{"compound": "cesium rubidium palladium sulfide (CsRbPdS2)", "space_group": "Imm2, no. 44", "system": "(100) surface plane, 11.0 Å thin film", "method": "rVV10", "conduction band minimum below the vacuum level [eV]": 2.3}
{"compound": "Sb4S2SeTe3", "space_group": "Cm, no. 8", "system": "freestanding sheet, layer count 2", "method": "HISS+SOC", "remark": "doubtful", "conduction band minimum below the vacuum level [eV]": 6.0}